First-principles data

r2SCAN+rVV10 with HSE06 band edges predicts that Si_Se in rhombohedral bismuth(III) selenide (R-3m) (on the 6c site with 3 Bi neighbours at a mean 2.85 Å) (remark: spin-orbit coupling matters here, and is left out; a charge may not be stable; this method missed its lab check) has a transition level above valence band (0/-2) of 0.76 eV and a transition level below conduction band (0/-2) of 0.05 eV.
RPBE on rescaled r2SCAN geometries predicts that a freestanding [10-10]-oriented nanowire, 0.42 nm in diameter, of hexagonal titanium (P6_3/mmc) (4 atoms per repeat) (remark: this method missed its lab check on elements' work functions) has a work function of 3.12 eV.
r2SCAN on r2SCAN+rVV10 geometries gives a Sc atom (bonded to H and 11 C, and to Cu of the surface) of intact adsorbed ScCp3 on Cu(111) (clean surface) (coverage 1.14 per nm²) (remark: partly dissociated, with a bond stretched by over 18%) a Bader charge of Sc (ground state) of 1.72 e, a Bader charge of Sc (with the core hole, counting its charge) of 1.42 e and an adsorbate's gain of Bader electrons with the core hole (which overstates the charge transfer) of 1.06.
RPBE//rev-vdW-DF2 gives the reaction CHCHCH* → C2H2* + CH* on Ir(100) (remark: not checked against measurements) a reaction energy (each species adsorbed separately) of -0.61 eV.
ωB97M-V/SMD//B3LYP-D4 predicts that the Si(NH2)2(OH)-N(SiH3)2 + 2 HF reaction in water (Si–N cleavage, silicon nitride cluster model) (3 further explicit waters, etchant at 1 mol/L, its parts already together, an alternative to the lowest path found, associative path) (remark: this method missed its lab check; the vibrations don't confirm a saddle; ωB97M-V's Si-N barriers are far below those from measured etch rates) has a Gibbs energy barrier at 25 °C (largest rise from the reactants or any minimum reached first) of 87.7 kJ/mol.
PBEsol on HSE06 geometries predicts that Ag on Zn's site next to Na on Zn's site in wurtzite ZnO (P63mc) (charge -1, spin 1/2, about Cs symmetry, nucleus: Zn with 4 O at 1.92 to 1.97 Å, 3.27 Å from the atom with the most spin, mean of 2 alike) (remark: sensitive to the k-mesh; the isotropic part lacks core polarization) has an isotropic ⁶⁷Zn hyperfine coupling a of -6.31 MHz and an axial ⁶⁷Zn hyperfine coupling b (A∥ = a + 2b) of -1.00 MHz.
r2SCAN+rVV10 predicts that the reaction Si-O + H2 → Si-H + H-O of one molecule with one Si-O bond in normal-density amorphous SiO2 generated by bond switching (at one 1.6 Å bond picked as typical, with the attacked Si bonded to 4 O, and the leaving O to 2 Si at an angle of 147° to the bond, with the molecule beside it, before it reacts) (remark: the glass is a bond-switching model) has a Bader charge of the attacked Si of 3.27 e, a Bader charge of the leaving O of -1.63 e, a Bader charge of the molecule's attacking H of 0.00 e and a Bader charge of the transferred H of 0.00 e.
ωB97M-V/C-PCM//B3LYP-D4 predicts that the aqueous cleavage of the Ge-H bond of GeH2(SiH3)-H (a cluster model of SiGe) by F⁻ (3 further explicit waters, etchant at 1 mol/L, direct path with no adduct) (remark: this method missed its lab check) has a Gibbs energy of the transition state relative to the separated reactants (Ge-F forms, Ge-O forms, Ge-H breaks and H transfer, 25 °C) of 166.2 kJ/mol.
HSE06//r2SCAN+rVV10 gives the removal of one surface atom as TiF4(g) on anatase TiO2(001) fluorinated with 4.7 terminal F nm⁻², plus 4.7 HF nm⁻² adsorbed (1.28 nm² cell) (remark: not checked against measurements; a rebuilt layer, which a real surface needn't reach; an upper bound) a removal energy (at the easiest site found, with any ligands taken from the surface) of 1.71 eV.
r2SCAN ΔSCF on HSE06 geometries gives a Ga atom (bonded to 3 N at 1.90 to 1.94 Å and 1 S at 2.25 Å; bonded to the added S; 1.6 Å into the GaN from the interface at the N face (000-1) of GaN) at an N dangling bond (backed by three Ga) with S in place of the N (charge 0; 0.6 Å into the GaN from the interface at the N face (000-1) of GaN) in a stack of GaN(0001)–Al2SiO5 interface structure (remark: atoms' shifts narrowly missed their lab check; one small model of the interface) a core-level Ga 2p binding-energy shift (relative to the mean line inside the GaN without the defect) of -0.08 eV.
PBEsol on HSE06 geometries predicts that substitutional vanadium in cubic carbon (Fd-3m) (charge -1, spin 1, about Td symmetry, nucleus: V with 12 C at 1.82 to 2.57 Å, part of the defect and with the most spin) (remark: not checked against measurements) has a quadrupole coupling eQVzz/h of ⁵¹V of 0.00 MHz.
r2SCAN+rVV10//rev-vdW-DF2 predicts that the reaction Hf(NH)I3* → HfNI3* + H* on Hf/N-terminated HfN(100) (remark: this method puts whole depositions too far uphill) has a reaction energy (each species adsorbed separately) of 0.14 eV.
rev-vdW-DF2 gives the surface reaction MoOF4_ads → MoF4_ads + O_ads on Mo(110) with 10.7 × 10¹⁴ cm⁻² of preadsorbed CO (1.12 nm² cell) (remark: the barrier may be far too high, as the path may not begin at the reactant's lowest pose; the saddle has no imaginary mode on a rigid slab) a Mo-O distance in the transition state (breaking bond) of 2.53 Å, a net Bader charge on the adsorbate in the transition state of -0.74 e and a zero-point correction to the forward barrier of -0.03 eV.
DFT (r2SCAN) predicts that Se_O in bixbyite indium(III) oxide (net spin 0 μB at charge +4 and 1 μB at charge +3) (remark: it has rearranged away from the named sites; one charge is never the lowest (negative U); the host also self-traps holes; such barriers missed their lab check, and real ones can be far lower) has a classical capture barrier from the configuration-coordinate curves (hole capture at charge +3) of 0.08 eV.
RPBE gives migration of F along a Σ3 [1-10](111) symmetric tilt grain boundary in fcc-Al (remark: the same calculation in r2SCAN missed its lab check) an activation energy including any defect formation (along [1-10]) of 0.69 eV, an activation energy including any defect formation (along [11-2]) of 0.69 eV, an activation energy in the easiest direction minus the bulk's of -0.02 eV and an activation energy in the easiest direction minus the bulk's, plus the segregation energy of -0.09 eV.
ωB97X-D3(BJ) predicts that the product complex of the gas-phase silylation Mo(CH2CHCH2)Cp(CO)2 + SiH2Cl2 → Mo(SiHCl2)Cp(CO)2 + CH3CHCH2 (singlet) has an entropy at 298 K and 1 bar relative to the separated reactants of -179.5 J/(mol K), a C-Si distance (additional bond between the two reactants) of 2.58 Å, a C-Si Mayer bond order (additional bond between the two reactants) of 0.14 and a total Hirshfeld charge on the first reactant's atoms of 0.14 e.